Computed values

## gaseous SiMe2Ph, name: dimethyl(phenyl)silicon
G0W0@ωB97X-D3(BJ)//ωB97X-D3(BJ) results
remark: not checked against measurements
binding energy of the occupied level numbered 13 from the HOMO, degenerate sets counted once: 15.0 eV
binding energy of the occupied level numbered 14 from the HOMO, degenerate sets counted once: 15.8 eV
binding energy of the occupied level numbered 15 from the HOMO, degenerate sets counted once: 17.3 eV
binding energy of the occupied level numbered 16 from the HOMO, degenerate sets counted once: 19.4 eV
binding energy of the occupied level numbered 17 from the HOMO, degenerate sets counted once: 22.1 eV
binding energy of the occupied level numbered 18 from the HOMO, degenerate sets counted once: 22.6 eV

## gaseous HfF2(NMe2)2, name: bis(dimethylamido)difluorohafnium
G0W0@ωB97X-D3(BJ)//ωB97X-D3(BJ) results
remark: not checked against measurements
binding energy of the occupied level numbered 13 from the HOMO, degenerate sets counted once: 20.2 eV
binding energy of the occupied level numbered 14 from the HOMO, degenerate sets counted once: 23.2 eV
binding energy of the occupied level numbered 15 from the HOMO, degenerate sets counted once: 27.4 eV
binding energy of the occupied level numbered 16 from the HOMO, degenerate sets counted once: 34.6 eV

## gaseous SiCpH2, name: (cyclopentadienyl)dihydridosilicon
G0W0@ωB97X-D3(BJ)//ωB97X-D3(BJ) results
remark: not checked against measurements
binding energy of the occupied level numbered 13 from the HOMO, degenerate sets counted once: 17.1 eV
binding energy of the occupied level numbered 14 from the HOMO, degenerate sets counted once: 17.4 eV
binding energy of the occupied level numbered 15 from the HOMO, degenerate sets counted once: 17.9 eV
binding energy of the occupied level numbered 16 from the HOMO, degenerate sets counted once: 18.3 eV
binding energy of the occupied level numbered 17 from the HOMO, degenerate sets counted once: 22.6 eV
binding energy of the occupied level numbered 18 from the HOMO, degenerate sets counted once: 26.7 eV

## gaseous InMe(OSiH3), name: methyl(siloxo)indium
G0W0@ωB97X-D3(BJ)//ωB97X-D3(BJ) results
remark: not checked against measurements
binding energy of the occupied level numbered 13 from the HOMO, degenerate sets counted once: 22.2 eV
binding energy of the occupied level numbered 14 from the HOMO, degenerate sets counted once: 24.5 eV
binding energy of the occupied level numbered 15 from the HOMO, degenerate sets counted once: 24.8 eV
binding energy of the occupied level numbered 16 from the HOMO, degenerate sets counted once: 24.9 eV
binding energy of the occupied level numbered 17 from the HOMO, degenerate sets counted once: 28.8 eV

## gaseous Ru(dmpd)2, name: bis(2,4-dimethylpentadienyl)ruthenium
G0W0@ωB97X-D3(BJ)//ωB97X-D3(BJ) results
remark: not checked against measurements
binding energy of the occupied level numbered 13 from the HOMO, degenerate sets counted once: 13.4 eV
binding energy of the occupied level numbered 14 from the HOMO, degenerate sets counted once: 13.8 eV
binding energy of the occupied level numbered 15 from the HOMO, degenerate sets counted once: 14.0 eV
binding energy of the occupied level numbered 16 from the HOMO, degenerate sets counted once: 14.4 eV
binding energy of the occupied level numbered 17 from the HOMO, degenerate sets counted once: 14.6 eV
binding energy of the occupied level numbered 18 from the HOMO, degenerate sets counted once: 14.9 eV

## gaseous SiH(OMe)2, name: hydridodimethoxosilicon
G0W0@ωB97X-D3(BJ)//ωB97X-D3(BJ) results
remark: not checked against measurements
binding energy of the occupied level numbered 13 from the HOMO, degenerate sets counted once: 16.1 eV
binding energy of the occupied level numbered 14 from the HOMO, degenerate sets counted once: 16.6 eV
binding energy of the occupied level numbered 15 from the HOMO, degenerate sets counted once: 18.1 eV
binding energy of the occupied level numbered 16 from the HOMO, degenerate sets counted once: 22.8 eV
binding energy of the occupied level numbered 17 from the HOMO, degenerate sets counted once: 31.2 eV
binding energy of the occupied level numbered 18 from the HOMO, degenerate sets counted once: 31.7 eV

## gaseous SiMe2(NCO), name: (isocyanato)dimethylsilicon
G0W0@ωB97X-D3(BJ)//ωB97X-D3(BJ) results
remark: not checked against measurements
binding energy of the occupied level numbered 13 from the HOMO, degenerate sets counted once: 19.4 eV
binding energy of the occupied level numbered 14 from the HOMO, degenerate sets counted once: 22.6 eV
binding energy of the occupied level numbered 15 from the HOMO, degenerate sets counted once: 23.3 eV
binding energy of the occupied level numbered 16 from the HOMO, degenerate sets counted once: 28.9 eV
binding energy of the occupied level numbered 17 from the HOMO, degenerate sets counted once: 33.7 eV

## gaseous iPr, name: isopropyl radical
G0W0@ωB97X-D3(BJ)//ωB97X-D3(BJ) results
remark: not checked against measurements
binding energy of the occupied level numbered 13 from the HOMO, degenerate sets counted once: 24.9 eV

## gaseous Mo(NMe2)4, name: tetrakis(dimethylamido)molybdenum
G0W0@ωB97X-D3(BJ)//ωB97X-D3(BJ) results
remark: not checked against measurements
binding energy of the occupied level numbered 13 from the HOMO, degenerate sets counted once: 15.2 eV
binding energy of the occupied level numbered 14 from the HOMO, degenerate sets counted once: 15.7 eV
binding energy of the occupied level numbered 15 from the HOMO, degenerate sets counted once: 19.5 eV
binding energy of the occupied level numbered 16 from the HOMO, degenerate sets counted once: 22.4 eV
binding energy of the occupied level numbered 17 from the HOMO, degenerate sets counted once: 26.7 eV

## gaseous WCp2, name: bis(cyclopentadienyl)tungsten
G0W0@ωB97X-D3(BJ)//ωB97X-D3(BJ) results
remark: not checked against measurements
binding energy of the occupied level numbered 13 from the HOMO, degenerate sets counted once: 13.9 eV
binding energy of the occupied level numbered 14 from the HOMO, degenerate sets counted once: 17.4 eV
binding energy of the occupied level numbered 15 from the HOMO, degenerate sets counted once: 17.8 eV
binding energy of the occupied level numbered 16 from the HOMO, degenerate sets counted once: 22.4 eV
binding energy of the occupied level numbered 17 from the HOMO, degenerate sets counted once: 26.5 eV
binding energy of the occupied level numbered 18 from the HOMO, degenerate sets counted once: 27.0 eV

## gaseous Mo(MeCp)(NO), name: (methylcyclopentadienyl)(nitrosyl)molybdenum
G0W0@ωB97X-D3(BJ)//ωB97X-D3(BJ) results
remark: not checked against measurements; a ground state's spin is unsure
binding energy of the occupied level numbered 13 from the HOMO, degenerate sets counted once: 14.0 eV
binding energy of the occupied level numbered 14 from the HOMO, degenerate sets counted once: 14.3 eV
binding energy of the occupied level numbered 15 from the HOMO, degenerate sets counted once: 14.4 eV
binding energy of the occupied level numbered 16 from the HOMO, degenerate sets counted once: 14.5 eV
binding energy of the occupied level numbered 17 from the HOMO, degenerate sets counted once: 14.6 eV
binding energy of the occupied level numbered 18 from the HOMO, degenerate sets counted once: 14.7 eV

## gaseous Zr(MeCp)2Me, name: methylbis(methylcyclopentadienyl)zirconium
G0W0@ωB97X-D3(BJ)//ωB97X-D3(BJ) results
remark: not checked against measurements
binding energy of the occupied level numbered 13 from the HOMO, degenerate sets counted once: 16.6 eV
binding energy of the occupied level numbered 14 from the HOMO, degenerate sets counted once: 17.6 eV
binding energy of the occupied level numbered 15 from the HOMO, degenerate sets counted once: 18.0 eV
binding energy of the occupied level numbered 16 from the HOMO, degenerate sets counted once: 20.4 eV
binding energy of the occupied level numbered 17 from the HOMO, degenerate sets counted once: 21.3 eV
binding energy of the occupied level numbered 18 from the HOMO, degenerate sets counted once: 22.3 eV

## gaseous Ta(NEtMe)3, name: tris(ethylmethylamido)tantalum
G0W0@ωB97X-D3(BJ)//ωB97X-D3(BJ) results
remark: not checked against measurements
binding energy of the occupied level numbered 13 from the HOMO, degenerate sets counted once: 14.7 eV
binding energy of the occupied level numbered 14 from the HOMO, degenerate sets counted once: 15.1 eV
binding energy of the occupied level numbered 15 from the HOMO, degenerate sets counted once: 15.6 eV
binding energy of the occupied level numbered 16 from the HOMO, degenerate sets counted once: 15.9 eV
binding energy of the occupied level numbered 17 from the HOMO, degenerate sets counted once: 16.3 eV
binding energy of the occupied level numbered 18 from the HOMO, degenerate sets counted once: 19.2 eV

## gaseous CuCp(OH2), name: aqua(cyclopentadienyl)copper
G0W0@ωB97X-D3(BJ)//ωB97X-D3(BJ) results
remark: not checked against measurements
binding energy of the occupied level numbered 13 from the HOMO, degenerate sets counted once: 25.9 eV
binding energy of the occupied level numbered 14 from the HOMO, degenerate sets counted once: 34.3 eV

## gaseous V(NEtMe)3, name: tris(ethylmethylamido)vanadium
G0W0@ωB97X-D3(BJ)//ωB97X-D3(BJ) results
remark: not checked against measurements
binding energy of the occupied level numbered 13 from the HOMO, degenerate sets counted once: 12.3 eV
binding energy of the occupied level numbered 14 from the HOMO, degenerate sets counted once: 12.6 eV
binding energy of the occupied level numbered 15 from the HOMO, degenerate sets counted once: 13.1 eV
binding energy of the occupied level numbered 16 from the HOMO, degenerate sets counted once: 13.4 eV
binding energy of the occupied level numbered 17 from the HOMO, degenerate sets counted once: 14.2 eV
binding energy of the occupied level numbered 18 from the HOMO, degenerate sets counted once: 14.7 eV

## gaseous SiHEt2, name: diethylhydridosilicon
G0W0@ωB97X-D3(BJ)//ωB97X-D3(BJ) results
remark: not checked against measurements
binding energy of the occupied level numbered 13 from the HOMO, degenerate sets counted once: 20.5 eV
binding energy of the occupied level numbered 14 from the HOMO, degenerate sets counted once: 24.2 eV

## gaseous La(allyl)3, name: tris(allyl)lanthanum
G0W0@ωB97X-D3(BJ)//ωB97X-D3(BJ) results
remark: not checked against measurements
binding energy of the occupied level numbered 13 from the HOMO, degenerate sets counted once: 25.0 eV
binding energy of the occupied level numbered 14 from the HOMO, degenerate sets counted once: 25.8 eV

## gaseous CoCl2(NH2), name: amidodichlorocobalt
G0W0@ωB97X-D3(BJ)//ωB97X-D3(BJ) results
remark: not checked against measurements
binding energy of the occupied level numbered 13 from the HOMO, degenerate sets counted once: 12.7 eV
binding energy of the occupied level numbered 14 from the HOMO, degenerate sets counted once: 13.3 eV
binding energy of the occupied level numbered 15 from the HOMO, degenerate sets counted once: 13.3 eV
binding energy of the occupied level numbered 16 from the HOMO, degenerate sets counted once: 14.6 eV
binding energy of the occupied level numbered 17 from the HOMO, degenerate sets counted once: 15.1 eV
binding energy of the occupied level numbered 18 from the HOMO, degenerate sets counted once: 15.1 eV

## gaseous Si(NMe2)3(OEt), name: tris(dimethylamino)(ethoxy)silane
G0W0@ωB97X-D3(BJ)//ωB97X-D3(BJ) results
binding energy of the occupied level numbered 13 from the HOMO, degenerate sets counted once: 15.7 eV
binding energy of the occupied level numbered 14 from the HOMO, degenerate sets counted once: 16.2 eV
binding energy of the occupied level numbered 15 from the HOMO, degenerate sets counted once: 16.4 eV
binding energy of the occupied level numbered 16 from the HOMO, degenerate sets counted once: 17.5 eV

## gaseous OsCl3, name: osmium trichloride
G0W0@ωB97X-D3(BJ)//ωB97X-D3(BJ) results
remark: not checked against measurements
binding energy of the occupied level numbered 13 from the HOMO, degenerate sets counted once: 13.8 eV
binding energy of the occupied level numbered 14 from the HOMO, degenerate sets counted once: 13.8 eV
binding energy of the occupied level numbered 15 from the HOMO, degenerate sets counted once: 13.8 eV
binding energy of the occupied level numbered 16 from the HOMO, degenerate sets counted once: 14.7 eV
binding energy of the occupied level numbered 17 from the HOMO, degenerate sets counted once: 15.0 eV
binding energy of the occupied level numbered 18 from the HOMO, degenerate sets counted once: 15.0 eV

## gaseous AlOF2, name: difluorooxoaluminium
G0W0@ωB97X-D3(BJ)//ωB97X-D3(BJ) results
remark: not checked against measurements
binding energy of the occupied level numbered 13 from the HOMO, degenerate sets counted once: 37.1 eV

## gaseous CoCp, name: (cyclopentadienyl)cobalt
G0W0@ωB97X-D3(BJ)//ωB97X-D3(BJ) results
remark: not checked against measurements
binding energy of the occupied level numbered 13 from the HOMO, degenerate sets counted once: 17.6 eV
binding energy of the occupied level numbered 14 from the HOMO, degenerate sets counted once: 22.0 eV
binding energy of the occupied level numbered 15 from the HOMO, degenerate sets counted once: 26.5 eV

## gaseous Mo(iPrCp)2, name: bis(isopropylcyclopentadienyl)molybdenum
G0W0@ωB97X-D3(BJ)//ωB97X-D3(BJ) results
remark: not checked against measurements
binding energy of the occupied level numbered 13 from the HOMO, degenerate sets counted once: 12.3 eV
binding energy of the occupied level numbered 14 from the HOMO, degenerate sets counted once: 12.9 eV
binding energy of the occupied level numbered 15 from the HOMO, degenerate sets counted once: 13.3 eV
binding energy of the occupied level numbered 16 from the HOMO, degenerate sets counted once: 13.5 eV
binding energy of the occupied level numbered 17 from the HOMO, degenerate sets counted once: 13.6 eV
binding energy of the occupied level numbered 18 from the HOMO, degenerate sets counted once: 14.2 eV

## gaseous OsI3, name: osmium triiodide
G0W0@ωB97X-D3(BJ)//ωB97X-D3(BJ) results
remark: not checked against measurements
binding energy of the occupied level numbered 13 from the HOMO, degenerate sets counted once: 11.1 eV
binding energy of the occupied level numbered 14 from the HOMO, degenerate sets counted once: 11.5 eV
binding energy of the occupied level numbered 15 from the HOMO, degenerate sets counted once: 11.8 eV
binding energy of the occupied level numbered 16 from the HOMO, degenerate sets counted once: 12.1 eV
binding energy of the occupied level numbered 17 from the HOMO, degenerate sets counted once: 12.7 eV
binding energy of the occupied level numbered 18 from the HOMO, degenerate sets counted once: 12.7 eV